Calculated properties

r2SCAN+rVV10 run on wz-GaN:Zn,Nb with 25% Zn and 12.5% Nb as percentages of all cation sites, zero stress, one Ga₃₀Zn₁₂Nb₆N₄₈ special quasirandom structure (SQS) finished: mean Bader charge on Ga atoms = 1.66 e, mean Bader charge on Nb atoms = 2.36 e, mean Bader charge on Zn atoms = 1.12 e, mean Bader charge on N atoms = -1.61 e
DFT (r2SCAN) run on random zinc-blende Ga0.833In0.167As alloy finished: mean Bader charge of Ga = 0.77 e, mean Bader charge of In = 0.83 e, mean Bader charge of As = -0.78 e
r2SCAN+rVV10 run on w-GaN:Gd with Gd at 8.33% of cation sites, (0001) epitaxial film, 0% biaxial strain, alloy modeled by one Ga₄₄Gd₄N₄₈ SQS finished: mean Bader charge on Ga atoms = 1.65 e, mean Bader charge on Gd atoms = 1.90 e, mean Bader charge on N atoms = -1.67 e
r2SCAN+rVV10 run on cubic rocksalt (B1) Ga₀.₇₅Sc₀.₂₅N with 25% aluminum substitution on the cation sublattice, zero stress, one Ga₂₄Sc₁₂Al₁₂N₄₈ special quasirandom structure (SQS) finished: mean Bader charge on Ga atoms = 1.73 e, mean Bader charge on Sc atoms = 1.91 e, mean Bader charge on Al atoms = 2.52 e, mean Bader charge on N atoms = -1.97 e
r2SCAN+rVV10 run on GaN with dual cation substitution by Li (8.33%) and Nb (8.33%) in the layered-hexagonal (h-BN-type) phase, layers held planar, zero stress, one Ga₄₀Li₄Nb₄N₄₈ special quasirandom structure (SQS) finished: mean Bader charge on Ga atoms = 1.69 e, mean Bader charge on Li atoms = 0.88 e, mean Bader charge on Nb atoms = 2.41 e, mean Bader charge on N atoms = -1.68 e
r2SCAN+rVV10 run on Ga-doped polar orthorhombic Hf₀.₅Zr₀.₅O₂ (Pca2₁) with Ga on 12.5% of cation sites and charge-compensating vacancies on 3.12% of O sites, (001) epitaxial film, 0% biaxial strain, alloy modeled by one Hf₁₄Zr₁₄Ga₄O₆₂ SQS finished: mean Bader charge on Ga atoms = 2.00 e, mean Bader charge on Hf atoms = 2.72 e, mean Bader charge on Zr atoms = 2.68 e, mean Bader charge on O atoms = -1.35 e
r2SCAN+rVV10 run on P21/c ZrO₂ co-doped with 6.25% Ga on the cation sublattice and 3.12% F on the anion sublattice, zero stress, one Zr₃₀Ga₂O₆₂F₂ special quasirandom structure (SQS) finished: mean Bader charge on Ga atoms = 2.03 e, mean Bader charge on Zr atoms = 2.68 e, mean Bader charge on O atoms = -1.34 e, mean Bader charge on F atoms = -0.81 e
r2SCAN+rVV10 run on Er-substituted GaN in the zinc blende structure, with an Er cation site fraction of 16.7%, zero stress, one Ga₄₀Er₈N₄₈ special quasirandom structure (SQS) finished: mean Bader charge on Ga atoms = 1.63 e, mean Bader charge on Er atoms = 1.90 e, mean Bader charge on N atoms = -1.67 e
r2SCAN+rVV10 run on antipolar orthorhombic (Pbca) Hf0.5Zr0.5O2 with Ga on 12.5% of the cation sites and compensating vacancies on 3.12% of the O sites, stress-free, one quasi-random Hf14Zr14Ga4O62 cell finished: mean Bader charge on Ga atoms = 2.01 e, mean Bader charge on Hf atoms = 2.72 e, mean Bader charge on Zr atoms = 2.69 e, mean Bader charge on O atoms = -1.35 e
r2SCAN+rVV10 run on cubic rocksalt (B1) Ga₀.₇₅Sc₀.₂₅N with 8.33% lanthanum substitution on the cation sublattice, zero stress, one Ga₃₂Sc₁₂La₄N₄₈ special quasirandom structure (SQS) finished: mean Bader charge on Ga atoms = 1.63 e, mean Bader charge on Sc atoms = 1.91 e, mean Bader charge on La atoms = 1.84 e, mean Bader charge on N atoms = -1.72 e
r2SCAN+rVV10 run on layered hexagonal (held flat) AlN with Ga on 83.3% of the cation sites, stress-free, one quasi-random Ga40Al8N48 cell finished: mean Bader charge on Ga atoms = 1.71 e, mean Bader charge on Al atoms = 2.52 e, mean Bader charge on N atoms = -1.84 e
r2SCAN+rVV10 run on layered hexagonal (held flat) GaN with Ca on 25% of the cation sites and Zr on 25% of the cation sites, stress-free, one quasi-random Ga24Ca12Zr12N48 cell finished: mean Bader charge on Ga atoms = 1.62 e, mean Bader charge on Ca atoms = 1.44 e, mean Bader charge on Zr atoms = 2.30 e, mean Bader charge on N atoms = -1.74 e
r2SCAN+rVV10 run on wurtzite GaN with La on 33.3% of the cation sites, (0001) film at +1% biaxial strain, one quasi-random Ga32La16N48 cell finished: mean Bader charge on Ga atoms = 1.58 e, mean Bader charge on La atoms = 1.83 e, mean Bader charge on N atoms = -1.67 e
r2SCAN+rVV10 run on wz-GaN:Zn,Nb with 33.3% Zn and 16.7% Nb as percentages of all cation sites, zero stress, one Ga₂₄Zn₁₆Nb₈N₄₈ special quasirandom structure (SQS) finished: mean Bader charge on Ga atoms = 1.66 e, mean Bader charge on Nb atoms = 2.35 e, mean Bader charge on Zn atoms = 1.12 e, mean Bader charge on N atoms = -1.59 e
r2SCAN+rVV10 run on layered hexagonal GaN, held flat, ε_xx = ε_yy = +3% referred to the wurtzite phase's (0001) plane finished: mean Bader charge on Ga atoms = 1.71 e, mean Bader charge on N atoms = -1.71 e
r2SCAN+rVV10 run on monoclinic (P21/c) ZrO2 with Ga on 6.25% of the cation sites and compensating vacancies on 1.56% of the O sites, clamped to the polar phase's (001) plane at +2% biaxial strain, in its own lowest orientation, one quasi-random Zr30Ga2O63 cell finished: mean Bader charge on Ga atoms = 1.99 e, mean Bader charge on Zr atoms = 2.68 e, mean Bader charge on O atoms = -1.34 e
r2SCAN+rVV10 run on Y-substituted GaN in the layered hexagonal phase, kept flat, with Y at 41.7% cation-site occupancy, zero stress, one Ga₂₈Y₂₀N₄₈ special quasirandom structure (SQS) finished: mean Bader charge on Ga atoms = 1.60 e, mean Bader charge on Y atoms = 1.99 e, mean Bader charge on N atoms = -1.76 e
r2SCAN+rVV10 run on NaCl-type GaN with 33.3% Mg and 16.7% Ta substitution on the cation sublattice, zero stress, one Ga₂₄Mg₁₆Ta₈N₄₈ special quasirandom structure (SQS) finished: mean Bader charge on Ga atoms = 1.72 e, mean Bader charge on Ta atoms = 2.62 e, mean Bader charge on Mg atoms = 1.72 e, mean Bader charge on N atoms = -1.87 e
r2SCAN+rVV10 run on w-GaN:In with In at 8.33% of cation sites, (0001) epitaxial film, -2% biaxial strain, alloy modeled by one Ga₄₄In₄N₄₈ SQS finished: mean Bader charge on Ga atoms = 1.67 e, mean Bader charge on In atoms = 1.58 e, mean Bader charge on N atoms = -1.66 e
r2SCAN+rVV10 run on planar-constrained layered hexagonal phase of GaN with 8.33% of the cations replaced by Mg and 8.33% of the anions by O, zero stress, one Ga₄₄Mg₄N₄₄O₄ special quasirandom structure (SQS) finished: mean Bader charge on Ga atoms = 1.71 e, mean Bader charge on Mg atoms = 1.72 e, mean Bader charge on N atoms = -1.74 e, mean Bader charge on O atoms = -1.46 e
r2SCAN+rVV10 run on wurtzite GaN with Sc on 50% of the cation sites, (0001) film at -3% biaxial strain, one quasi-random Ga24Sc24N48 cell finished: mean Bader charge on Ga atoms = 1.64 e, mean Bader charge on Sc atoms = 1.87 e, mean Bader charge on N atoms = -1.76 e
r2SCAN+rVV10 run on Ga-doped polar orthorhombic Hf₀.₅Zr₀.₅O₂ (Pca2₁) with Ga on 6.25% of cation sites and charge-compensating vacancies on 1.56% of O sites, epitaxially strained to the (001) plane of the polar phase at 0% biaxial strain, in its own lowest-energy orientation, single Hf₁₅Zr₁₅Ga₂O₆₃ SQS finished: mean Bader charge on Ga atoms = 2.01 e, mean Bader charge on Hf atoms = 2.73 e, mean Bader charge on Zr atoms = 2.69 e, mean Bader charge on O atoms = -1.35 e
r2SCAN+rVV10 run on GaN with dual cation substitution by Ca (8.33%) and Ti (8.33%) in the layered-hexagonal (h-BN-type) phase, layers held planar, zero stress, one Ga₄₀Ca₄Ti₄N₄₈ special quasirandom structure (SQS) finished: mean Bader charge on Ga atoms = 1.68 e, mean Bader charge on Ca atoms = 1.42 e, mean Bader charge on Ti atoms = 2.07 e, mean Bader charge on N atoms = -1.69 e
r2SCAN+rVV10 run on In-substituted GaN in the zinc blende structure, with an In cation site fraction of 33.3%, zero stress, one Ga₃₂In₁₆N₄₈ special quasirandom structure (SQS) finished: mean Bader charge on Ga atoms = 1.65 e, mean Bader charge on In atoms = 1.54 e, mean Bader charge on N atoms = -1.61 e
r2SCAN+rVV10 run on wz-GaN:Zn,Si with 8.33% Zn and 8.33% Si as percentages of all cation sites, zero stress, one Ga₄₀Zn₄Si₄N₄₈ special quasirandom structure (SQS) finished: mean Bader charge on Ga atoms = 1.67 e, mean Bader charge on Zn atoms = 1.12 e, mean Bader charge on Si atoms = 3.13 e, mean Bader charge on N atoms = -1.75 e
DFT (r2SCAN) run on random zinc-blende GaAs0.25P0.75 alloy finished: mean Bader charge of Ga = 0.89 e, mean Bader charge of As = -0.79 e, mean Bader charge of P = -0.92 e
r2SCAN+rVV10 run on Sc-substituted GaN in the layered hexagonal phase, kept flat, with Sc at 8.33% cation-site occupancy, epitaxial constraint: wurtzite-phase (0001), biaxial strain -3%, single quasirandom configuration, Ga₄₄Sc₄N₄₈ finished: mean Bader charge on Ga atoms = 1.64 e, mean Bader charge on Sc atoms = 1.92 e, mean Bader charge on N atoms = -1.66 e
r2SCAN+rVV10 run on GaN with dual cation substitution by Ca (8.33%) and Si (8.33%) in the layered-hexagonal (h-BN-type) phase, layers held planar, zero stress, one Ga₄₀Ca₄Si₄N₄₈ special quasirandom structure (SQS) finished: mean Bader charge on Ga atoms = 1.69 e, mean Bader charge on Ca atoms = 1.42 e, mean Bader charge on Si atoms = 3.11 e, mean Bader charge on N atoms = -1.78 e
r2SCAN+rVV10 run on wz-GaN:Li,Ti with 2.08% Li and 4.17% Ti as percentages of all cation sites, zero stress, one Ga₄₅Ti₂LiN₄₈ special quasirandom structure (SQS) finished: mean Bader charge on Ga atoms = 1.67 e, mean Bader charge on Ti atoms = 2.05 e, mean Bader charge on Li atoms = 0.87 e, mean Bader charge on N atoms = -1.67 e
r2SCAN+rVV10 run on wz-GaN:Mg,Si with 25% Mg and 25% Si as percentages of all cation sites, zero stress, one Ga₂₄Mg₁₂Si₁₂N₄₈ special quasirandom structure (SQS) finished: mean Bader charge on Ga atoms = 1.66 e, mean Bader charge on Mg atoms = 1.70 e, mean Bader charge on Si atoms = 3.14 e, mean Bader charge on N atoms = -2.04 e
r2SCAN+rVV10 run on cubic rocksalt (B1) GaN with 8.33% scandium substitution on the cation sublattice, zero stress, one Ga₄₄Sc₄N₄₈ special quasirandom structure (SQS) finished: mean Bader charge on Ga atoms = 1.75 e, mean Bader charge on Sc atoms = 1.93 e, mean Bader charge on N atoms = -1.76 e
r2SCAN+rVV10 run on cubic rocksalt (B1) Ga₀.₇₅Sc₀.₂₅N with 4.17% gadolinium substitution on the cation sublattice, zero stress, one Ga₃₄Sc₁₂Gd₂N₄₈ special quasirandom structure (SQS) finished: mean Bader charge on Ga atoms = 1.70 e, mean Bader charge on Sc atoms = 1.92 e, mean Bader charge on Gd atoms = 1.92 e, mean Bader charge on N atoms = -1.76 e